HSE06 on r2SCAN geometries run on amorphous In-Ga-Zn oxide (In:Ga:Zn = 4:2:3), O atom (bonded to 2 In and 1 Zn; to 2 In and 2 Zn without the defect; 2.35 Å from the defect) at an O vacancy (charge 0; the missing O was bonded to 2 In and 2 Zn; nearest metals In at 2.1 Å, Zn at 2.1 Å, Zn at 2.6 Å, In at 3.2 Å and In at 3.5 Å) (remark: such values missed their lab check; a learned potential made the glass; it may ionize in a larger cell; includes a lasting rearrangement of the glass) finished: quadrupole coupling C_Q of ¹⁷O = 5.95 MHz
ωB97X-D3(BJ) run on gaseous InBr3(SMe2)⁻, doublet, anion of: tribromo(dimethyl sulfide)indium finished: highest Hirshfeld spin population on one Br atom = 0.16, Hirshfeld spin population on the dimethyl sulfide ligand = 0.01
HSE06 ΔSCF on r2SCAN+rVV10 geometries run on bare amorphous InGaZnO4, Ru atom (bonded to 4 O, and to 2 O of the surface) of intact adsorbed RuO4, coverage 0.86 per nm² (remark: its lab check passed, but had no case like this; one small patch, and a learned potential made the glass; its calibration, in a metal, may not carry over; less sure, as electrons probably drifted into a level that the hole pulls down; functionals disagree widely; less sure for a transition metal in a compound) finished: core-level Ru 3d5/2 binding energy (from the vacuum level of the adsorbate-free surface, calibrated to one measured line) = 293.95 eV
HSE06 + Boltzmann transport with a constant mean free path run on molybdenum diphosphide (MoP2) (Cmc21), r²SCAN geometry, a < c < b setting (remark: not checked against measurements) finished: transverse orbital magnetoresistance Δρ/ρ (averaged over three axes, with field times mean free path at 100 T nm) = 0.66 %, transverse orbital magnetoresistance Δρ/ρ (averaged over three axes, with field times mean free path at 1000 T nm) = 38 %, longitudinal orbital magnetoresistance Δρ/ρ (averaged over three axes, with field times mean free path at 100 T nm) = 0.090 %, longitudinal orbital magnetoresistance Δρ/ρ (averaged over three axes, with field times mean free path at 1000 T nm) = 4.0 %